We ran r²SCAN on an O atom (bonded to 1 In and 2 Ga; 2.60 Å from the defect) at an O vacancy holding one H (charge +1; as H on metal; the missing O was bonded to 2 In and 2 Ga; nearest metals Ga at 1.9 Å, Ga at 2.2 Å, In at 2.4 Å, In at 2.4 Å and Zn at 3.5 Å) in amorphous In-Ga-Zn oxide (In:Ga:Zn = 2:3:1) (remark: not checked against measurements; a learned potential made the glass; without the cell's charged background, about 0.2 eV higher per unit of positive charge; with the core hole its sign may differ) and found that its initial-state O 1s binding-energy shift (relative to its element's mean in the defect-free film) is -0.28 eV and its initial-state O 1s binding-energy shift (relative to the same atom without the defect) is 0.24 eV.
When an O atom (neighbours Ga at 1.86 Å (which has 4 O), Ga at 1.96 Å (4 O), Zn at 2.06 Å (5 O), Ga at 2.13 Å (6 O); 2.61 Å from the defect) at an O vacancy holding one H (charge +1; as H on metal; the missing O was bonded to 3 Ga; nearest metals Ga at 1.8 Å, Ga at 2.1 Å, Ga at 2.9 Å, Ga at 3.1 Å and Ga at 3.7 Å) in amorphous oxide of Ga and Zn in the atomic ratio 5:1 is calculated with r²SCAN (remark: not checked against measurements; a learned potential made the glass; includes a lasting rearrangement of the glass; without the cell's charged background, about 0.2 eV higher per unit of positive charge; with the core hole its sign may differ), the initial-state O 1s binding-energy shift (relative to its element's mean in the defect-free film) is 0.59 eV and the initial-state O 1s binding-energy shift (relative to the same atom without the defect) is 0.97 eV.